{"compound": "Y₇Pt₅In₆Ge₃ (yttrium platinum indium germanide)", "space_group": "P6̄", "method": "r2SCAN", "mean Bader effective charge Q_B of Y [e]": 1.72, "mean Bader effective charge Q_B of Pt [e]": -1.72, "mean Bader effective charge Q_B of In [e]": -0.12, "mean Bader effective charge Q_B of Ge [e]": -0.91}
{"compound": "LaPtSi2", "space_group": "Cmcm", "method": "r2SCAN", "mean Bader effective charge Q_B of La [e]": 1.56, "mean Bader effective charge Q_B of Pt [e]": -1.90, "mean Bader effective charge Q_B of Si [e]": 0.17}
{"compound": "copper bismuthate", "space_group": "I4cm", "method": "r²SCAN+U", "mean Bader effective charge Q_B of Bi [e]": 1.80, "mean Bader effective charge Q_B of Cu [e]": 1.13, "mean Bader effective charge Q_B of O [e]": -1.18}
{"compound": "Ba₂Pd₄AuIn₃ intermetallic", "space_group": "P4̄m2", "method": "r2SCAN", "mean Bader effective charge Q_B of Ba [e]": 1.32, "mean Bader effective charge Q_B of Pd [e]": -0.74, "mean Bader effective charge Q_B of Au [e]": -0.60, "mean Bader effective charge Q_B of In [e]": 0.31}
{"compound": "Zr₅CuZn₄ intermetallic", "space_group": "P4/mmm", "method": "r2SCAN", "mean Bader effective charge Q_B of Zr [e]": 1.12, "mean Bader effective charge Q_B of Cu [e]": -1.21, "mean Bader effective charge Q_B of Zn [e]": -1.10}
{"compound": "Pt₄Cu₇ intermetallic", "space_group": "P1̄", "method": "r2SCAN", "mean Bader effective charge Q_B of Pt [e]": -0.48, "mean Bader effective charge Q_B of Cu [e]": 0.28}
{"compound": "Tb4Co2C3", "space_group": "P2/m", "method": "r2SCAN", "mean Bader effective charge Q_B of Tb [e]": 1.47, "mean Bader effective charge Q_B of Co [e]": -0.19, "mean Bader effective charge Q_B of C [e]": -1.83}
{"compound": "TaAlGe (tantalum aluminum germanide)", "space_group": "C2/c", "method": "r2SCAN", "mean Bader effective charge Q_B of Ta [e]": 0.28, "mean Bader effective charge Q_B of Al [e]": 0.47, "mean Bader effective charge Q_B of Ge [e]": -0.75}
{"compound": "Mg₄ZrPd₅ intermetallic", "space_group": "P4/mmm", "method": "r2SCAN", "mean Bader effective charge Q_B of Mg [e]": 1.58, "mean Bader effective charge Q_B of Zr [e]": 1.46, "mean Bader effective charge Q_B of Pd [e]": -1.56}
{"compound": "C₁₂F₆I₄", "space_group": "P2₁2₁2", "method": "r²SCAN+rVV10", "mean Bader effective charge Q_B of C [e]": 0.26, "mean Bader effective charge Q_B of I [e]": 0.25, "mean Bader effective charge Q_B of F [e]": -0.69}
{"compound": "YbBr3", "space_group": "C2/m", "method": "r²SCAN+rVV10", "mean Bader effective charge Q_B of Yb [e]": 1.93, "mean Bader effective charge Q_B of Br [e]": -0.64}
{"compound": "Mn₂C (manganese carbide)", "space_group": "P3̄1m", "method": "r2SCAN", "mean Bader effective charge Q_B of Mn [e]": 0.75, "mean Bader effective charge Q_B of C [e]": -1.50}
{"compound": "SrCaGa intermetallic", "space_group": "C2/m", "method": "r2SCAN", "mean Bader effective charge Q_B of Sr [e]": 1.09, "mean Bader effective charge Q_B of Ca [e]": 1.09, "mean Bader effective charge Q_B of Ga [e]": -2.18}
{"compound": "SrMg₂Pt₃ intermetallic", "space_group": "P6/mmm", "method": "r2SCAN", "mean Bader effective charge Q_B of Sr [e]": 1.41, "mean Bader effective charge Q_B of Mg [e]": 1.56, "mean Bader effective charge Q_B of Pt [e]": -1.51}
{"compound": "Co₅NiPt₄ intermetallic", "space_group": "Pmmm", "method": "r2SCAN", "mean Bader effective charge Q_B of Co [e]": 0.49, "mean Bader effective charge Q_B of Ni [e]": 0.01, "mean Bader effective charge Q_B of Pt [e]": -0.62}
{"compound": "Y3Ag2Al4", "space_group": "C2/m", "method": "r2SCAN", "mean Bader effective charge Q_B of Y [e]": 1.58, "mean Bader effective charge Q_B of Ag [e]": -1.76, "mean Bader effective charge Q_B of Al [e]": -0.31}